Simulation summary

Compound & Symmetry & experiment & Method & Result \\
\hline
Li2MgO2 & P-3m1 & - & r2SCAN+rVV10 & theoretical density 2.79 g/cc; energy above the lowest-energy combination of other phases 30 meV atom⁻¹; cohesive energy 4.53 eV per atom \\
SrRhP & P-6m2 & - & PBEsol & theoretical density 5.85 g/cc; DOS at the Fermi level 0.86 per eV per atom \\
CaNiPN & P4/nmm & - & r2SCAN & theoretical density 4.44 g/cc; energy above the lowest-energy combination of other phases -17 meV atom⁻¹; cohesive energy 4.83 eV per atom; DOS at the Fermi level 0.37 per eV per atom \\
KBa4Zn2Al3Bi & P-6m2 & - & BEEF-vdW & theoretical density 4.68 g/cc; DOS at the Fermi level 0.23 per eV per atom \\
La3BN & P3m1 & - & r2SCAN+rVV10 & theoretical density 5.77 g/cc; energy above the lowest-energy combination of other phases 284 meV atom⁻¹; cohesive energy 5.28 eV per atom; DOS at the Fermi level 0.61 per eV per atom \\
Cs2Li3MgAs2 & P3m1 & - & r2SCAN & theoretical density 3.03 g/cc; energy above the lowest-energy combination of other phases 47 meV atom⁻¹; DOS at the Fermi level 0.23 per eV per atom \\
AuBiAs6P8 & Pnma & - & r2SCAN & theoretical density 4.70 g/cc; energy above the lowest-energy combination of other phases 18 meV atom⁻¹; cohesive energy 3.15 eV per atom \\
LuAuO2 & R-3m & - & r2SCAN & theoretical density 10.74 g/cc; energy above the lowest-energy combination of other phases 58 meV atom⁻¹; cohesive energy 5.78 eV per atom \\
TiNb2Ge2 & P4/mbm & - & r2SCAN & theoretical density 7.66 g/cc; energy above the lowest-energy combination of other phases 11 meV atom⁻¹; cohesive energy 5.66 eV per atom; DOS at the Fermi level 0.28 per eV per atom \\
K2NbSbO6 & Fm-3m & - & PBEsol & theoretical density 5.13 g/cc \\
Hf5Al4 & P63/mcm & - & r2SCAN & theoretical density 9.66 g/cc; energy above the lowest-energy combination of other phases 83 meV atom⁻¹; cohesive energy 5.50 eV per atom; DOS at the Fermi level 0.70 per eV per atom \\
Ti2TaSi & I-4 & - & r2SCAN & theoretical density 7.76 g/cc; energy above the lowest-energy combination of other phases -10 meV atom⁻¹; cohesive energy 6.05 eV per atom; DOS at the Fermi level 0.46 per eV per atom \\
corderoite (Hg3S2Cl2) & I213 & density = 6.8 g/cm³ (single crystal) & r2SCAN & theoretical density 6.60 g/cc; energy above the lowest-energy combination of other phases -64 meV atom⁻¹; cohesive energy 1.96 eV per atom \\
NbSe2Cl2 & P-1 & - & r2SCAN+rVV10 & theoretical density 4.49 g/cc; energy above the lowest-energy combination of other phases -9 meV atom⁻¹; cohesive energy 4.13 eV per atom \\
ferrielectric CIPS & - & - & r2SCAN+rVV10 & theoretical density 3.41 g/cc; energy above the lowest-energy combination of other phases 1 meV atom⁻¹; cohesive energy 3.68 eV per atom \\
copper germanium telluride & Pm & Cu2GeTe3 (tetragonal): density = 5.95 g/cm³ & rev-vdW-DF2 & theoretical density 6.63 g/cc; energy above the lowest-energy combination of other phases 40 meV atom⁻¹; DOS at the Fermi level 0.32 per eV per atom \\
lithium yttrium iodide & C2 & - & r2SCAN+rVV10 & theoretical density 4.40 g/cc; energy above the lowest-energy combination of other phases 3 meV atom⁻¹; cohesive energy 3.26 eV per atom \\
rubidium metatitanate & P21/m & - & r2SCAN & theoretical density 4.07 g/cc; energy above the lowest-energy combination of other phases 50 meV atom⁻¹; cohesive energy 5.02 eV per atom \\
Rb2LiScF6 & P4/mmm & - & r2SCAN & theoretical density 3.81 g/cc; energy above the lowest-energy combination of other phases 51 meV atom⁻¹; cohesive energy 4.79 eV per atom \\
PdAg4AlO2 & P-3m1 & - & r2SCAN & theoretical density 8.99 g/cc; energy above the lowest-energy combination of other phases 34 meV atom⁻¹; cohesive energy 4.20 eV per atom; DOS at the Fermi level 0.20 per eV per atom \\
Pd2Hg & Cmmm & - & r2SCAN+rVV10 & theoretical density 14.02 g/cc; cohesive energy 3.42 eV per atom; DOS at the Fermi level 0.37 per eV per atom \\
TlBa2TeO6 & Fm-3m & - & r2SCAN & theoretical density 7.42 g/cc; energy above the lowest-energy combination of other phases 19 meV atom⁻¹; cohesive energy 4.52 eV per atom; DOS at the Fermi level 0.10 per eV per atom \\
CaTl3F & P4/nmm & - & r2SCAN+rVV10 & theoretical density 9.27 g/cc; energy above the lowest-energy combination of other phases 55 meV atom⁻¹; cohesive energy 3.38 eV per atom; DOS at the Fermi level 0.37 per eV per atom \\
Pa2SnH4 & I4/mcm & - & r2SCAN & theoretical density 10.74 g/cc; energy above the lowest-energy combination of other phases -41 meV atom⁻¹; cohesive energy 4.05 eV per atom; DOS at the Fermi level 0.67 per eV per atom \\